| Compound | Case | Method | Remark | Result |
|---|---|---|---|---|
| clean c-TaN(100) with a distorted structure | surface Ta atom (bonded to H and 5 N; 0.5 Å below the adsorbate-free surface's top heavy atom) beside reacted HCl (split into Cl (on Ta) and H (on Ta)), areal coverage of 0.65 per square nanometer | RPBE ΔSCF on r²SCAN+rVV10 geometries | its lab check passed, but had no case like this; the thin slab distorts; the surface is metastable, as it has a lower form; the slab is probably too thin, so it may be 0.4 eV off; other products may be lower | binding energy offset of the tantalum 4f7/2 photoemission peak from the substrate's own peak -0.33 eV |
| amorphous InGaZnO4 bearing 6.9 OH groups per square nanometer | Ta atom (in C10H31N5Ta; bonded to 5 N, and to O of the surface) of reacted Ta(NMe2)5 (turned into C10H31N5Ta (with H from the slab, on Ga and O)), areal coverage of 0.86 per square nanometer | r²SCAN ΔSCF on r²SCAN+rVV10 geometries | not checked against measurements; one small patch, and a learned potential made the glass; the surface is metastable, as it has a lower form; other products may be lower; less sure for a transition metal in a compound | core-level Ta 4f7/2 binding-energy shift (relative to Ta bonded to 5 N in gaseous Ta(NMe2)5) 0.66 eV; initial-state part of the Ta 4f7/2 shift (relative to Ta bonded to 5 N in gaseous Ta(NMe2)5) 1.55 eV; final-state (screening) part of the Ta 4f7/2 shift (relative to Ta bonded to 5 N in gaseous Ta(NMe2)5) -0.89 eV |
| adsorbate-free Ru(0001) | Ta atom (bonded to 5 F, and to Ru of the surface) of intact adsorbed TaF5, areal coverage of 0.99 per square nanometer | r²SCAN ΔSCF on r²SCAN+rVV10 geometries | not checked against measurements; less sure for a transition metal in a compound | EB(Ta 4f7/2) + Φ(adsorbate-free surface) − EB(Ta 4f7/2 of Ta bonded to 5 F in gas-phase TaF5) -5.17 eV; tantalum 4f7/2 chemical shift (initial-state part, relative to tantalum bonded to 5 F in TaF5 vapour, after adding the work function of the surface without adsorbates) -1.08 eV; core-hole relaxation component of the tantalum 4f7/2 binding energy shift relative to Ta bonded to 5 F in an isolated TaF5 molecule, vacuum-aligned by adding the work function of the adsorbate-free slab -4.09 eV |
| gaseous (tert-butylimido)tris(dimethylamido)tantalum (Ta(NtBu)(NMe2)3) | Ta atom (bonded to 4 N), free molecule | HSE06 ΔSCF on r²SCAN+rVV10 geometries | its lab check passed, but lacked some of these elements; less sure for a transition metal in a compound | Ta 4f7/2 binding energy shift relative to Ta bonded to 5 Cl in gas-phase TaCl5 -4.95 eV |
| hydroxylated monoclinic HfO2(-111), with 2.3 terminal OH and 2.3 bridging OH per nm² | Ta atom (bonded to 5 N, and to O of the surface) of intact adsorbed Ta(NMe2)5, coverage 0.76 per nm² | PBEsol ΔSCF on r²SCAN+rVV10 geometries | not checked against measurements; at best metastable, as a reacted form is lower; less sure for a transition metal in a compound | core-level Ta 4f7/2 binding-energy shift (relative to Ta bonded to 5 N in gaseous Ta(NMe2)5) -0.27 eV |
| bare Mo(110) | Ta atom (bonded to 5 N, and to 4 Mo of the surface) of intact adsorbed Ta(NMe2)5, coverage 0.89 per nm² | PBEsol ΔSCF on r²SCAN+rVV10 geometries | not checked against measurements; partly dissociated, with a bond stretched by over 18%; at best metastable, as a reacted form is lower; less sure for a transition metal in a compound | core-level Ta 4f7/2 binding-energy shift (relative to Ta bonded to 5 N in gaseous Ta(NMe2)5, after adding the adsorbate-free surface's work function) -0.60 eV |
| H–Si(100)(2×1) with one Si–H bond per dimer atom | Ta atom (bonded to 5 F and H) of intact adsorbed TaF5, areal coverage of 0.85 per square nanometer | r²SCAN ΔSCF on r²SCAN+rVV10 geometries | not checked against measurements; less sure, as electrons probably drifted into a level that the hole pulls down; less sure for a transition metal in a compound | Ta 4f7/2 binding energy shift relative to Ta bonded to 5 F in gas-phase TaF5 -2.72 eV; final-state term of ΔBE(Ta 4f7/2) vs. gas-phase TaF5 (reference Ta bonded to 5 F) -2.15 eV |
| hydroxylated α-cristobalite SiO2(101) (single silanols, 4.9 OH/nm²) | Ta atom (in C10H31N5Ta; bonded to 5 N, and to O of the surface) of reacted Ta(NMe2)5 (turned into C10H31N5Ta (with H from the slab, on O)), areal coverage of 0.61 per square nanometer | HSE06 ΔSCF on r²SCAN+rVV10 geometries | not checked against measurements; other products may be lower; less sure for a transition metal in a compound | core-level Ta 4f7/2 binding-energy shift (relative to Ta bonded to 5 N in gaseous Ta(NMe2)5) 1.09 eV |
| amorphous Al2O3 bearing 7.2 OH groups per square nanometer | Ta atom (bonded to 5 F, and to 3 O of the surface) of intact adsorbed TaF5, areal coverage of 0.90 per square nanometer | r²SCAN ΔSCF on r²SCAN+rVV10 geometries | not checked against measurements; one small patch, and a learned potential made the glass; the surface is metastable, as it has a lower form; a bond of the surface opens; less sure for a transition metal in a compound | Ta 4f7/2 binding energy shift relative to Ta bonded to 5 F in gas-phase TaF5 -3.29 eV; Ta 4f7/2 CLS in the initial-state approximation, relative to Ta bonded to 5 F in an isolated TaF5 molecule -1.70 eV; final-state term of ΔBE(Ta 4f7/2) vs. gas-phase TaF5 (reference Ta bonded to 5 F) -1.59 eV |
| gaseous tantalum pentabromide (TaBr5) | Ta atom (bonded to 5 Br), free molecule | HSE06 ΔSCF on r²SCAN+rVV10 geometries | its lab check passed, but lacked some of these elements; less sure for a transition metal in a compound | Ta 4f7/2 binding energy shift relative to Ta bonded to 5 Cl in gas-phase TaCl5 -0.71 eV |
| pristine TiN(100) | Ta atom (bonded to 5 Cl, and to N of the surface) of intact adsorbed TaCl5, areal coverage of 0.86 per square nanometer | PBEsol ΔSCF on r²SCAN+rVV10 geometries | not checked against measurements; less sure for a transition metal in a compound | EB(Ta 4f7/2) + Φ(adsorbate-free surface) − EB(Ta 4f7/2 of Ta bonded to 5 Cl in gas-phase TaCl5) -6.32 eV |
| Ir(111)-(2×2) with 0.25 ML of O in fcc sites | Ta atom (bonded to 5 Cl, and to O of the surface) of intact adsorbed TaCl5, areal coverage of 0.98 per square nanometer | PBEsol ΔSCF on r²SCAN+rVV10 geometries | not checked against measurements; at best metastable, as a reacted form is lower; a bond of the surface opens; less sure for a transition metal in a compound | EB(Ta 4f7/2) + Φ(adsorbate-free surface) − EB(Ta 4f7/2 of Ta bonded to 5 Cl in gas-phase TaCl5) -3.07 eV |
| gaseous pentaethoxotantalum (Ta(OEt)5) | Ta atom (bonded to 5 O), free molecule | RPBE ΔSCF on r²SCAN+rVV10 geometries | its lab check passed, but lacked some of these elements; less sure for a transition metal in a compound | Ta 4f7/2 binding energy shift relative to Ta bonded to 5 Cl in gas-phase TaCl5 -2.62 eV |
| gaseous (tert-butylimido)tris(diethylamido)tantalum (Ta(NtBu)(NEt2)3) | Ta atom (bonded to 4 N), free molecule | PBEsol ΔSCF on r²SCAN+rVV10 geometries | its lab check passed, but lacked some of these elements; less sure for a transition metal in a compound | Ta 4f7/2 binding energy shift relative to Ta bonded to 5 Cl in gas-phase TaCl5 -4.80 eV |
| bare CoSi2(111), ending in a Si-Co-Si trilayer | Ta atom (in Cl3Ta; bonded to 3 Cl, and to 4 Si and 3 Co of the surface) of reacted TaCl5 (split into Cl3Ta (on Co and Si), Cl (on Si) and Cl (on Co and Si)), coverage 0.91 per nm² | PBEsol ΔSCF on r²SCAN+rVV10 geometries | not checked against measurements; other products may be lower; less sure for a transition metal in a compound | EB(Ta 4f7/2) + Φ(adsorbate-free surface) − EB(Ta 4f7/2 of Ta bonded to 5 Cl in gas-phase TaCl5) -4.87 eV |
| adsorbate-free Rh(111) | Ta atom (bonded to 5 F, and to Rh of the surface) of intact adsorbed TaF5, areal coverage of 1.01 per square nanometer | RPBE ΔSCF on r²SCAN+rVV10 geometries | not checked against measurements; less sure for a transition metal in a compound | EB(Ta 4f7/2) + Φ(adsorbate-free surface) − EB(Ta 4f7/2 of Ta bonded to 5 F in gas-phase TaF5) -4.63 eV |
| bare (001) surface of C54-TiSi2 | Ta atom (in C12H29N3Ta; bonded to 3 N, and to 2 Si and Ti of the surface) of reacted Ta(NtBu)(NEt2)3 (split into C12H29N3Ta (on Si and Ti) and C4H10N (on Si and Ti)), areal coverage of 0.64 per square nanometer | RPBE ΔSCF on r²SCAN+rVV10 geometries | not checked against measurements; the thin slab distorts; the surface is metastable, as it has a lower form; other products may be lower; less sure for a transition metal in a compound | core-level Ta 4f7/2 binding-energy shift (relative to Ta bonded to 4 N in gaseous Ta(NtBu)(NEt2)3, after adding the adsorbate-free surface's work function) -1.65 eV |